3-fold VO beside the dopant in Al-doped HfO2 (4 nm) on SiO2 (3 nm) | HSE06 defect levels and relaxation energies in a Poisson and trap-rate device model | memory window width: 3.73 V | log10 of the retention time in seconds: 3.45 | base-10 logarithm of the erase time t_erase in s: -3.15